DFT results

Crystal	Space group	Theory	Square root of the per-axis mean-square displacement (MSD) of Ba at 0 K [Å]	Square root of the per-axis mean-square displacement (MSD) of Zr at 0 K [Å]	Square root of the per-axis mean-square displacement (MSD) of S at 0 K [Å]
perovskite BaZrS3	Pnma	r2SCAN+rVV10	0.044	0.039	0.056